tetragonal NbZnGa (#129) / PET-OMat-S (machine-learned potential) / formation energy per atom: -0.19 eV/atom
monoclinic InAlTe3(100) (#14), 12.4 Å thin film / HSE03 / conduction band minimum below the vacuum level: 4.36 eV
cubic RhCoAl2 (#225), Ru_Co, substituted fraction x = 1/8 / DFT-r2SCAN / unit cell dimension a: 5.836 Å / doped-site bond distance d_avg, averaged over the 8 nearest neighbours: 2.541 Å / ΔV_atom/V_atom: 0.931 %
RhPt2Zn, (100) slab, thickness ≈ 8 Å, indexed as {110} in the underlying tetragonal cell / DFT-r2SCAN (remark: doubtful) / electron work function: 5.11 eV
SrH4N2 (I41/amd), (001) surface, 5.5 Å film / PBEsol+D3(BJ) / conduction band minimum below the vacuum level: 1.63 eV
monoclinic Na4GaI5(110) (#12), 8.6 Å thin film / DFT-HSE06 / conduction band minimum below the vacuum level: 2.06 eV
PtAu (Pmmn) / DFT-PBEsol / calculated band gap: 0.00 eV [measured: Au0.5Pt0.5 (alloy): band gap = 0 eV (metallic, no gap)]
Ga7AlTeSe7 (P3m1), neutral Se vacancy (site 6 of 7), 48-atom cell / HSE06+D3(BJ) / calculated largest energy gap near the Fermi level: 0.838 eV / calculated energy of the lowest unoccupied state relative to the highest occupied state: 0.838 eV
monoclinic FeMn2S4 (#8), Vac_S^{0} (site 3 of 3), 28-atom supercell, referenced to the pure elements / DFT-HSE06 (remark: doubtful: it includes the strain energy of another functional's geometry) / formation enthalpy: 1.79 eV
monoclinic In4TeS3 (#6) / WC (remark: doubtful: the k-points may have missed a band edge, or a crossing of bands) / calculated largest energy gap near the Fermi level: 1.112 eV / calculated energy of the lowest unoccupied state relative to the highest occupied state: 1.112 eV
monoclinic LuO2 (#12) / DFT-PBEsol / cell volume per atom: 11.9 A^3/atom
CaInBr3, (010) film, about 14 Å thick, with Li for the outermost In / DFT-HSE06 / ionization potential: 6.45 eV
tetragonal rubidium calcium trichloride(101) (#127), 8.7 Å thin film / DFT-HSE06 / calculated smallest direct gap: 6.089 eV
WMo2AlN4 (P3m1), neutral Mo vacancy (site 1 of 2), 32-atom cell / DFT-PBEsol / density of states within about 0.4 eV of the Fermi energy: 0.447 states/eV per atom
GdP (Fm-3m) / DFT-r2SCAN / formation energy per atom: -1.78 eV/atom
HgZn3S3Se (P3m1), Ag substituting for Hg (next to 4 S), 25% Ag / r2SCAN+D3(BJ)-ATM (remark: doubtful: the moment doesn't fit the electron count, so bands are partly filled on this k-mesh) / calculated energy of the lowest unoccupied state relative to the highest occupied state: 0.000 eV
rhombohedral Pd2AuSn4(10-11) (#166), 11.2 Å thin film / optB88-vdW (remark: doubtful: it includes the strain energy of another functional's geometry) / surface energy per unit area: 0.69 J/m2
Ta3WMo (C2/m), (110) surface, 8.6 Å film / EAM (force field) / surface energy per unit area: 2.50 J/m2
rhombohedral KNaSn2Cl6 (#146) / r2SCAN+D3(BJ)-ATM / calculated largest energy gap near the Fermi level: 3.575 eV / calculated energy of the lowest unoccupied state relative to the highest occupied state: 3.575 eV
tetragonal Sc2NiGa(110) (#123), 6.8 Å thin film / DFT (LDA) (remark: doubtful: it includes the strain energy of another functional's geometry) / surface energy per unit area: 1.56 J/m2
Pt5NiCu4 (P4/mmm) / DFT-PBEsol / unit cell dimension a: 2.722 Å / c-axis lattice parameter: 17.80 Å / theoretical density: 16.23 g/cm^3 / ⟨dNN⟩: 2.614 Å / shortest interatomic contact: 2.588 Å
CaIrInGa2Al (Pmma), Zr substituting for Ca, 1 in 4 / DFT-HSE06 / density of states within about 0.4 eV of the Fermi energy: 0.173 states/eV per atom
tetragonal BaAu2AgGa(100) (#119), 8.9 Å thin film / DFT-r2SCAN (remark: doubtful) / density of states within about 0.2 eV of the Fermi energy: 0.419 states/eV per atom
monoclinic Pd5CuAl6 (#10), O_i^{0}, 24-atom supercell, referenced to the pure elements / DFT-r2SCAN (remark: doubtful: it includes the strain energy of another functional's geometry) / formation enthalpy: -1.52 eV